{"compound": "Cu2GaBSe4", "space_group": "I-4, No. 82", "method": "optB88-vdW", "remark": "doubtful: it includes the strain energy of another functional's geometry", "mixing energy relative to CuGaSe2 and CuBSe2 in the I-42d structure [meV/atom]": 5.837}